DFT results

Crystal & Case & Method & Remark & Result \\
\hline
SiMe2(NMe2)2 adsorbed on fluorinated rutile TiO2(110), with 5.2 terminal F and 5.2 bridging F per nm² & molecular adsorption, coverage 0.87 nm⁻² & HSE06-D3//r²SCAN+rVV10 & not checked against measurements; its spin isn't that in which it was relaxed; the program warned about an electronic state; the gap nearly closes, so it's sensitive to the cell and method; depends on the slab's thickness; the surface is metastable, as it has a lower form & adsorption energy (negative if bound) -0.88 eV \\
Sn(NMe2)4 adsorbed on bare wurtzite ZnO(10-10) & molecular adsorption, coverage 0.75 nm⁻² & HSE06-D3//r²SCAN+rVV10 & not checked against measurements & adsorption energy (negative if bound) -3.51 eV \\
Ir(EtCp)(cod) adsorbed on Ir(111) precovered with 3.7 CO per nm² & 1.61 nm² cell, cod: 1,5-cyclooctadiene & optB88-vdW//rev-vdW-DF2 & the same calculation in rev-vdW-DF2 missed its lab check on clean surfaces & adsorption energy (negative if bound) -1.67 eV \\
Si$_2$H$_6$ on Co/Si-terminated CoSi(100) with 8.5 preadsorbed Cl atoms/nm² & 1.17 nm² surface supercell & RPBE//rev-vdW-DF2 & the same calculation in rev-vdW-DF2 missed its lab check on clean surfaces; the surface itself rearranges; it may split as it lands & adsorption energy (negative if bound) 0.18 eV \\
Al(hfac)(CH3)2 adsorbed on Al/Cu-terminated θ-CuAl2(101) & hfac: hexafluoroacetylacetonate & r²SCAN+rVV10//rev-vdW-DF2 & the same calculation in rev-vdW-DF2 missed its lab check; some starts fell apart, so it may be short-lived & adsorption energy (negative if bound) -2.02 eV; formation energy (against Al(s), CH4(g), H2O(g), HF(g) and H2(g)) 7.94 eV \\
HCOOH on GaN(0001) with 75% of top Ga sites capped by NH$_2$ and 25% by NH$_3$ & molecular adsorption, coverage 0.95 nm⁻² & RPBE-D3//r²SCAN+rVV10 & not checked against measurements; the slab has an unscreened polarization field; at best metastable, as a reacted form is lower in r2SCAN+rVV10 & adsorption energy (negative if bound) -0.56 eV \\
Mo(PhEt)2 adsorbed on Mo(321) precovered with 7.8 O per nm² & 1.67 nm² cell, PhEt: ethylbenzene & optB88-vdW//rev-vdW-DF2 & the same calculation in rev-vdW-DF2 missed its lab check on clean surfaces; a pose with a barely broken bond is lower; an adsorbate's ring lies on the surface, and has nearly left its metal; an adsorbed state may be short-lived & adsorption energy (negative if bound) -2.40 eV \\
NO adsorbed on low-cristobalite SiO$_2$(101) with a surface Si–CH$_3$ density of 4.9 nm⁻² & molecular adsorption, coverage 0.61 nm⁻² & rev-vdW-DF2//r²SCAN+rVV10 & not checked against measurements; at best metastable, as a reacted form is lower in r2SCAN+rVV10 & adsorption energy (negative if bound) -0.14 eV \\
AlCl3 adsorbed on Al/Ni-terminated NiAl(110) precovered with 1.2 iPr-amd per nm² & 1.64 nm² cell, iPr-amd: N,N'-diisopropylacetamidinate & optB88-vdW//rev-vdW-DF2 & the same calculation in rev-vdW-DF2 missed its lab check on clean surfaces & adsorption energy (negative if bound) -1.61 eV \\
RhCl3 on Rh(100) & - & optB88-vdW//rev-vdW-DF2 & the same calculation in rev-vdW-DF2 missed its lab check; a pose with a barely broken bond is lower; some starts fell apart, so it may be short-lived & adsorption energy (negative if bound) -5.13 eV; formation energy (against Rh(s), HCl(g) and H2(g)) -2.68 eV \\
SiH2I2 adsorbed on Ru/Si-terminated CsCl-type RuSi(110) precovered with 2.1 tmm per nm² & 0.97 nm² cell, tmm: trimethylenemethane & rev-vdW-DF2 & this method missed its lab check on clean surfaces; the surface itself rearranges; the layer rearranges into a higher form than its reference, and a lower one may exist; it may split as it lands & adsorption energy (negative if bound) -1.38 eV; change in adsorption energy from the clean surface (positive if weaker) 0.51 eV \\
SiH$_3$N(CH$_3$)$_2$ adsorbed at Ni/Si-terminated NiSi(111) with 1.9 nm⁻² of pre-adsorbed dmap & 1.54 nm² cell, dmap: 1-dimethylamino-2-propoxide & rev-vdW-DF2 & this method missed its lab check on clean surfaces; an adsorbed state may be short-lived; the layer has a lower arrangement that the search missed & adsorption energy (negative if bound) -1.00 eV \\
MoO2Cl2 adsorbed on bare amorphous HfO2 & coverage 0.84 per nm², intact & RPBE-D3//r²SCAN+rVV10 & not checked against measurements; one small patch, and a learned potential made the glass & adsorption energy (negative if bound) -2.38 eV \\
WCl$_5$ adsorbate on dimerized Si$_{0.5}$Ge$_{0.5}$(100), 2×1 reconstruction, every dimer atom carrying exactly one Cl & molecular adsorption, coverage 0.82 nm⁻² & HSE06-D3//r²SCAN+rVV10 & not checked against measurements; one random arrangement of the alloy & adsorption energy (negative if bound) -0.54 eV \\
SiHCl$_3$ on Si-terminated tetragonal MoSi$_2$(112) with 2.4 (CH$_3$)$_3$CN nm⁻² preadsorbed & 1.65 nm² surface supercell & rev-vdW-DF2 & this method missed its lab check on clean surfaces & adsorption energy (negative if bound) -0.37 eV \\
atomic Cl adsorbed on Si-terminated CoSi2(111) precovered with 0.7 iPr-dad per nm² & 1.49 nm² cell, iPr-dad: 1,4-diisopropyl-1,4-diazabutadiene & optB88-vdW//rev-vdW-DF2 & the same calculation in rev-vdW-DF2 missed its lab check on clean surfaces & adsorption energy (negative if bound) -3.29 eV \\
C$_2$H$_6$ adsorbate on a hydroxylated In$_2$O$_3$(111) surface (bixbyite structure) with a bridging OH coverage of 3.4 per nm² & molecular adsorption, coverage 0.56 nm⁻² & r²SCAN+rVV10 in VASP & not checked against measurements & adsorption energy (negative if bound) -0.39 eV \\
MoO2Cl2 adsorbed on Ge(100)-(2×1), with one SH and one H on each dimer, and every SH on the same side of the row & coverage 0.78 per nm², intact & ωB97M-V//r²SCAN+rVV10 & not checked against measurements & adsorption energy (negative if bound) -0.65 eV \\
O2 adsorbed on a free monolayer of MoSe2 & coverage 0.66 per nm², intact & r²SCAN+rVV10 & not checked against measurements; at best metastable, as a reacted form is lower in r2SCAN+rVV10 & adsorption energy (negative if bound) -0.11 eV \\
MoO$_2$Br$_2$ on Si-terminated Mo$_3$Si(110) with 8.9 preadsorbed Si atoms per nm² & 1.35 nm² surface supercell & RPBE//rev-vdW-DF2 & the same calculation in rev-vdW-DF2 missed its lab check on clean surfaces & adsorption energy (negative if bound) -0.91 eV \\
HCOOH adsorbed on Ru(0001) with a precoverage of 2.0 CH$_2$CHCHCH$_2$ nm⁻² & 1.02 nm² surface supercell & optB88-vdW//rev-vdW-DF2 & the same calculation in rev-vdW-DF2 missed its lab check on clean surfaces & adsorption energy (negative if bound) -0.95 eV; change in adsorption energy from the clean surface (positive if weaker) -0.09 eV \\
WCl$_5$ on Si-terminated tetragonal WSi$_2$(112) with 3.2 N(CH$_3$)$_2$ nm⁻² preadsorbed & 1.24 nm² surface supercell & optB88-vdW//rev-vdW-DF2 & the same calculation in rev-vdW-DF2 missed its lab check on clean surfaces & adsorption energy (negative if bound) -2.07 eV; change in adsorption energy from the clean surface (positive if weaker) 0.82 eV \\
HBr adsorbed on bare amorphous Al2O3 & coverage 0.90 per nm², intact & r²SCAN+rVV10 & not checked against measurements; one small patch, and a learned potential made the glass; at best metastable, as a reacted form is lower in r2SCAN+rVV10 & adsorption energy (negative if bound) -0.59 eV \\
N2H4 adsorbed on bare Ta(110) & coverage 0.81 per nm², intact & r²SCAN+rVV10 & this method missed its lab check & adsorption energy (negative if bound) -1.89 eV \\
AlBrCl$_2$ adsorbed on Al-terminated D023-ZrAl$_3$(110) & - & optB88-vdW//rev-vdW-DF2 & the same calculation in rev-vdW-DF2 missed its lab check & adsorption energy (negative if bound) -2.25 eV; formation energy (against Al(s), HBr(g), HCl(g) and H2(g)) -5.52 eV \\
SiMe3Cl adsorbed on GaAs(100)-(2×2), ending in As dimers with one H each & molecular adsorption, coverage 0.78 nm⁻² & RPBE-D3//r²SCAN+rVV10 & not checked against measurements & adsorption energy (negative if bound) -0.45 eV \\
CO on Al/Ir-terminated IrAl(110) with 4.9 preadsorbed I atoms/nm² & 1.02 nm² surface supercell & optB88-vdW//rev-vdW-DF2 & the same calculation in rev-vdW-DF2 missed its lab check on clean surfaces & adsorption energy (negative if bound) -1.88 eV; change in adsorption energy from the clean surface (positive if weaker) 0.23 eV \\
acetic acid adsorbed on bare zinc-blende ZnS(110) & coverage 0.82 per nm², intact & r²SCAN+rVV10 & this method missed its lab check & adsorption energy (negative if bound) -1.09 eV \\
HCl on δ-Ni$_2$Si(100) in the b < a < c setting, Ni-terminated, precovered with Si (15.3 nm⁻²) & 1.05 nm² surface supercell & optB88-vdW//rev-vdW-DF2 & the same calculation in rev-vdW-DF2 missed its lab check on clean surfaces & adsorption energy (negative if bound) -0.40 eV \\